{"formula": "thermal ALD of Ni on Ni(111) from Ni(acac)2, then HI, then H2", "case": "doses: 10 Pa for 2 s then 100 Pa for 10 s then 100 Pa for 10 s, with 5 s purges, acac: acetylacetonate", "xc": "a mean-field microkinetic model on optB88-vdW//rev-vdW-DF2 (worse than guessing on published processes)", "remark": "this model missed its lab check; the model has no sink for the precursor's carbon, so any that stays limits growth; self-limited growth", "net GPC (Ni, 200 °C) [atoms/nm²]": 0.44, "net GPC (Ni, 300 °C) [atoms/nm²]": 1.0}
{"formula": "thermal ALD of NiSi on Ni/Si-terminated NiSi(010) (axes b < a < c) from NiCp2, then SiH2I2", "case": "doses: 10 Pa for 2 s then 100 Pa for 10 s, with 5 s purges", "xc": "a mean-field microkinetic model on optB88-vdW//rev-vdW-DF2 (worse than guessing on published processes)", "remark": "this model missed its lab check; growth from the precursor alone may be false; the model has no sink for the precursor's carbon, so any that stays limits growth; some by-products' volatility is assumed; no growth of NiSi; that may be false, as this functional puts deposition too far uphill; not yet steady", "net GPC (Ni, 100 °C) [atoms/nm²]": 0.022, "net GPC (Si, 100 °C) [atoms/nm²]": 0.023}